DFT results

Calculations on polar orthorhombic (Pca21) ZrO2 with Sc on 3.12% of the cation sites and H on 1.56% of the anion sites (zero pressure, single Zr31ScO63H SQS realization, uniform (no nucleation or domain walls) switching through the tetragonal phase) with LDA (remark: the same calculation in r2SCAN+rVV10 missed its lab check; real films switch at far lower fields) yield an intrinsic coercive field from the path's steepest slope (forward) of 10.7 MV/cm and an intrinsic coercive field from the path's steepest slope (backward) of 10.2 MV/cm.
With r²SCAN, we obtain for polar orthorhombic (Pca21) Hf0.5Zr0.5O2 with Ba on 3.12% of the cation sites and compensating vacancies on 1.56% of the O sites ((001) film at -1% biaxial strain, one quasi-random Zr16Hf15BaO63 cell, uniform polarization reversal with the polar and spacer layers swapping roles) (remark: the same calculation in r2SCAN+rVV10 missed its lab check; real films switch at far lower fields) an intrinsic coercive field from the path's steepest slope (forward) of 12.6 MV/cm and an intrinsic coercive field from the path's steepest slope (backward) of 10.4 MV/cm.
Calculations on polar orthorhombic (Pca21) Hf0.5Zr0.5O2 with Ba on 6.25% of the cation sites and Nb on 12.5% of the cation sites (stress-free, one quasi-random Hf13Zr13Nb4Ba2O64 cell, uniform polarization reversal through the tetragonal structure) with r²SCAN+rVV10 (remark: this method missed its lab check; real films switch at far lower fields) yield an intrinsic coercive field from the path's steepest slope (forward) of 12.0 MV/cm and an intrinsic coercive field from the path's steepest slope (backward) of 12.4 MV/cm.
With GGA-PBEsol, we obtain for polar orthorhombic ZrO2 (space group Pca2_1) with 3.12% of the cations replaced by La and 3.12% by V (zero pressure, single Zr30LaVO64 SQS realization, uniform (no nucleation or domain walls) switching through the tetragonal phase) (remark: the same calculation in r2SCAN+rVV10 missed its lab check; real films switch at far lower fields) an intrinsic coercive field from the path's steepest slope (forward) of 7.5 MV/cm and an intrinsic coercive field from the path's steepest slope (backward) of 7.7 MV/cm.
Calculations on polar orthorhombic (Pca21) Hf0.75Zr0.25O2 with Sr on 3.12% of the cation sites and compensating vacancies on 1.56% of the O sites (stress-free, one quasi-random Hf23Zr8SrO63 cell, uniform polarization reversal through the tetragonal structure) with LDA (remark: the same calculation in r2SCAN+rVV10 missed its lab check; real films switch at far lower fields) yield an intrinsic coercive field from the path's steepest slope (forward) of 12.3 MV/cm and an intrinsic coercive field from the path's steepest slope (backward) of 9.8 MV/cm.
With r²SCAN+rVV10, we obtain for polar o-phase Hf0.5Zr0.5O2 (Pca21, No. 29) with S at an anion-site fraction of 6.25% (fully relaxed, one Hf16Zr16O60S4 SQS, uniform shift-across (SA) switching path through Pbcm, O passing through the cation planes) (remark: this method missed its lab check; real films switch at far lower fields) an intrinsic coercive field from the path's steepest slope (forward) of 8.5 MV/cm and an intrinsic coercive field from the path's steepest slope (backward) of 8.5 MV/cm.
Calculations on Pr-substituted polar orthorhombic ZrO2 with Pr on 6.25% of cation sites and 1.56% of the O sites vacant to compensate it (zero pressure, single Zr30Pr2O63 SQS realization, uniform (no nucleation or domain walls) switching through the tetragonal phase) with LDA (remark: the same calculation in r2SCAN+rVV10 missed its lab check; real films switch at far lower fields) yield an intrinsic coercive field from the path's steepest slope (forward) of 20.7 MV/cm and an intrinsic coercive field from the path's steepest slope (backward) of 8.1 MV/cm.
Calculations on Zn-Sn co-doped wurtzite GaN with 8.33% Zn and 8.33% Sn on the cation sites (0 GPa, one Ga40Zn4Sn4N48 quasirandom supercell, spatially uniform +P to −P switching through P6_3/mmc) with LDA (remark: the same calculation in r2SCAN+rVV10 missed its lab check; real films switch at far lower fields) yield an intrinsic coercive field from the path's steepest slope (forward) of 35.1 MV/cm and an intrinsic coercive field from the path's steepest slope (backward) of 34.6 MV/cm.